Computed values

Calculations on hexagonal WMoS4 (P-6m2, hexagonal) (+1% [0001] uniaxial strain) with PET-OMAD-S+D3(BJ) (machine-learned potential) yield a lowest ω_opt(Γ) (< 0 if imaginary) of 35.33 1/cm.
With PET-OMat-S (machine-learned potential), we obtain for orthorhombic TiVGe2 (Cmmm, orthorhombic) a lowest ω_opt(Γ) (< 0 if imaginary) of -49.55 1/cm.